MoS<sub>4</sub>Se<sub>2</sub>W<sub>2</sub>, 2D sheet | HSE06 | computed bandgap: 2.32 eV
Li<sub>7</sub>NaO<sub>4</sub> (space group Cm), under biaxial strain of +0.5% in the (010) plane | PBEsol | strain energy: 0.132 meV per atom | mean in-plane stress (negative in compression): 0.668 GPa
CHfNTi (space group P4/mmm) | WC | near-Fermi-level density of states (DOS, window half-width ≈ 0.2 eV): 0.279 states/eV per atom | Fermi-surface average of v<sub>F</sub>: 6.965 10⁵ m/s
WMo6CrN8 (space group Pm) | r2SCAN (remark: doubtful: it includes the strain energy of another functional's geometry) | formation energy per atom: -0.46 eV/atom
rock-salt SnS (space group Fm-3m) | LDA | bulk modulus B: 65 GPa; vs measured: SnS (gamma): bulk modulus = 86 GPa
NiPd<sub>2</sub>PtSi<sub>4</sub> (space group Pm), P = 3 GPa | PET-MAD-S 1.6 (machine-learned potential) | volume per atom: 13.9 Å^3/atom
Ni<sub>2</sub>Th (space group P6/mmm), in the ThCu<sub>2</sub> lattice | LDA | near-Fermi-level density of states (DOS, window half-width ≈ 0.2 eV): 1.137 states/eV per atom | Fermi-surface average of v<sub>F</sub>: 2.682 10⁵ m/s | largest atomic spin magnetic moment: 0.000 μB
FeNiPt<sub>2</sub> (space group Pmmm) | SevenNet-l3i5 (machine-learned potential) (remark: without LO-TO splitting) | highest optical phonon frequency at Γ: 223 cm⁻¹
InN<sub>4</sub>YZr<sub>2</sub> (space group Cmmm) | PBEsol | formation energy per atom: -1.32 eV/atom
Co<sub>4</sub>MoTa (space group F-43m) | SevenNet-l3i5 (machine-learned potential) | volume per atom: 12.4 Å^3/atom
Mo<sub>3</sub>S<sub>8</sub>W (space group Imm2) | PET-OMat-S+D3(BJ) (machine-learned potential) | Hill shear modulus: 36.78 GPa | Young's modulus (Voigt–Reuss–Hill average): 91.46 GPa | Hill-averaged Poisson ratio: 0.243
BiNaS<sub>2</sub> (space group C2/m) | PBEsol | crystal density: 5.240 g/cm3 | mean nearest-neighbour distance: 2.841 Å